C3H4AgN3 (Pna21) was studied in r2SCAN+rVV10, where its electrons per atom (filled shells, Ag 4d) equals 9.8, its band centre from the valence band top (filled shells, Ag 4d) equals -1.61 eV, its electrons per atom (filled shells, C 2p) equals 2.6, its band centre from the valence band top (filled shells, C 2p) equals -5.47 eV, its electrons per atom (filled shells, N 2p) equals 3.6 and its band centre from the valence band top (filled shells, N 2p) equals -4.35 eV.
Hf3VMn8 (Cm) was studied in r²SCAN, where its electrons per atom (filled shells, Hf 5d) equals 3.3, its band centre from the Fermi level (filled shells, Hf 5d) equals -2.08 eV, its electrons per atom (filled shells, V 3d) equals 3.8, its band centre from the Fermi level (filled shells, V 3d) equals -1.59 eV, its electrons per atom (filled shells, Mn 3d) equals 5.7 and its band centre from the Fermi level (filled shells, Mn 3d) equals -2.84 eV.
NiPdVSe4 (Imma) was studied in r²SCAN, where its electrons per atom (filled shells, Ni 3d) equals 8.6, its band centre from the Fermi level (filled shells, Ni 3d) equals -2.43 eV, its electrons per atom (filled shells, Pd 4d) equals 9.1, its band centre from the Fermi level (filled shells, Pd 4d) equals -2.73 eV, its electrons per atom (filled shells, V 3d) equals 3.7 and its band centre from the Fermi level (filled shells, V 3d) equals -1.86 eV.
Within r²SCAN, TlCuHfSe3 (Cmcm) is found to have an electrons per atom (filled shells, Se 4p) of 4.6 and a band centre from the valence band top (filled shells, Se 4p) of -3.33 eV.
Within r²SCAN, BaSc2(P2O7)2 (P-1) is found to have an electrons per atom (filled shells, O 2p) of 5.0 and a band centre from the valence band top (filled shells, O 2p) of -2.59 eV.
Y2V2O7 (P-1) was studied in r2SCAN+U, where its electrons per atom (filled shells, Y 4d) equals 1.1, its band centre from the valence band top (filled shells, Y 4d) equals -4.99 eV, its electrons per atom (filled shells, V 3d) equals 3.0, its band centre from the valence band top (filled shells, V 3d) equals -4.28 eV, its electrons per atom (filled shells, O 2p) equals 4.9 and its band centre from the valence band top (filled shells, O 2p) equals -4.59 eV.
KAgPuCl6 (P-31c) was studied in r2SCAN+U, where its electrons per atom (filled shells, K 3p) equals 6.0, its band centre from the valence band top (filled shells, K 3p) equals -12.24 eV, its electrons per atom (filled shells, Ag 4d) equals 9.9, its band centre from the valence band top (filled shells, Ag 4d) equals -1.45 eV, its electrons per atom (filled shells, Pu 6d) equals 2.2 and its electrons per atom (filled shells, Pu 5f) equals 4.8.
Within r²SCAN, Na2AuNpO6 (C2/m) is found to have an electrons per atom (filled shells, O 2p) of 4.6 and a band centre from the valence band top (filled shells, O 2p) of -2.62 eV.
La3PdZn2 (P4/mmm) was studied in r²SCAN, where its electrons per atom (filled shells, La 5d) equals 2.4, its band centre from the Fermi level (filled shells, La 5d) equals -1.74 eV, its electrons per atom (filled shells, La 4f) equals 0.2, its band centre from the Fermi level (filled shells, La 4f) equals -1.31 eV, its electrons per atom (filled shells, Pd 4d) equals 9.2 and its band centre from the Fermi level (filled shells, Pd 4d) equals -3.17 eV.
Within r2SCAN+U, Ba3Mn2ScO9 (P-3m1) is found to have an electrons per atom (filled shells, Ba 5p) of 5.9, a band centre from the Fermi level (filled shells, Ba 5p) of -9.94 eV, an electrons per atom (filled shells, Mn 3d) of 4.8, a band centre from the Fermi level (filled shells, Mn 3d) of -3.76 eV, an electrons per atom (filled shells, Sc 3d) of 1.3 and a band centre from the Fermi level (filled shells, Sc 3d) of -2.67 eV.
Y4SiTe3 (P2/c) was studied in r2SCAN+rVV10, where its electrons per atom (filled shells, Y 4d) equals 2.1, its band centre from the Fermi level (filled shells, Y 4d) equals -3.12 eV, its electrons per atom (filled shells, Si 3p) equals 3.3, its band centre from the Fermi level (filled shells, Si 3p) equals -2.12 eV, its electrons per atom (filled shells, Te 5s) equals 1.6 and its band centre from the Fermi level (filled shells, Te 5s) equals -12.58 eV.
FeTaTe3 (P2_1/m) was studied in r2SCAN+rVV10, where its electrons per atom (filled shells, Fe 3d) equals 6.7, its band centre from the valence band top (filled shells, Fe 3d) equals -3.02 eV, its electrons per atom (filled shells, Ta 5d) equals 4.0, its band centre from the valence band top (filled shells, Ta 5d) equals -2.73 eV, its electrons per atom (filled shells, Te 5s) equals 1.8 and its band centre from the valence band top (filled shells, Te 5s) equals -11.48 eV.